HSE run on Fe₅Pt₅Pd₂, thin (100)-oriented layer, about 12 Å thick (on the ordered crystal's own axes) finished: calculated energy band gap = 0.00 eV
HSE run on La₃Au₂As₄ [C2/m], (010)-oriented surface, 8.4 Å film finished: calculated energy band gap = 0.00 eV
r²SCAN run on Ta2Nb3C2N3 [P3m1] finished: mean density of states in a window of roughly ±0.4 eV centred on EF = 0.434 states/eV per atom
HSE run on Sc₃HfCu₂ [P4/mmm], (110)-oriented surface, 4.5 Å film finished: mean density of states in a window of roughly ±0.2 eV centred on EF = 0.829 states/eV per atom
r²SCAN run on stannite Cu₂CdGeSe₄ [I-42m], substitutional ruthenium impurity at the copper site (Ru_Cu), 6.25% Ru finished: net spin magnetisation per cell = 3 Bohr magnetons, largest local spin magnetic moment μ_spin = 1.901 Bohr magnetons
HSE run on Ag4Cd8Tl4S15Cl [Cm] (remark: doubtful) finished: calculated widest DOS gap near the Fermi level EF = 0.771 eV, largest local spin magnetic moment μ_spin = 0.000 Bohr magnetons
r²SCAN run on tetragonal VIr, substitutional tin impurity at the iridium site (Sn_Ir), 1 in 16 finished: mean density of states in a window of roughly ±0.4 eV centred on EF = 0.874 states/eV per atom
HSE run on TiNb2C2 [C2/c], P substituting for C, 1 in 12 finished: mean density of states in a window of roughly ±0.4 eV centred on EF = 0.428 states/eV per atom
HSE run on Ag₄TeO₄S [P2₁3], substitutional bromine impurity at the sulfur site (Br_S), 1 in 4 finished: calculated widest DOS gap near the Fermi level EF = 1.214 eV, calculated highest occupied to lowest unoccupied eigenvalue gap = 0.000 eV
GGA-PBEsol run on TiIrSi [Pnma], substitutional lithium impurity at the titanium site (Li_Ti), 1 in 8 finished: mean density of states in a window of roughly ±0.4 eV centred on EF = 0.608 states/eV per atom
HSE run on Ta₂WCo₉, thin (0001)-oriented layer, about 12 Å thick ({111} on the underlying cubic axes) finished: calculated energy band gap = 0.00 eV
PET-OMat-S (machine-learned potential) run on TaVGe [P4/nmm] finished: minimum optical phonon frequency ω_min at the Γ point (imaginary modes negative) = 71.41 cm⁻¹
r²SCAN run on ordered Ga₀.₇₅Al₀.₂₅P₀.₇₅As₀.₂₅ [Pm] finished: VRH shear modulus G = 53.24 GPa, E_Hill = 132.0 GPa, Hill-averaged Poisson ratio = 0.240, empirically estimated Vickers hardness = 8.039 GPa, longitudinal sound velocity vl (polycrystalline) = 6.228 km/s, S-wave velocity of the polycrystalline material = 3.643 km/s
rev-vdW-DF2 run on VTe₂ [R3m], two-dimensional structure, 1 layer finished: CBM depth below vacuum = 5.12 eV
HSE run on InGaAsSb [P-4m2], Se substituting for As (next to 4 Ga), 1 in 8 (remark: doubtful: it includes the strain energy of another functional's geometry) finished: substitution energy E_sub = 0.20 eV
HSE run on KLi2Sb [Pmmn], (100) surface, 14.2 Å film finished: CBM depth below vacuum = 2.51 eV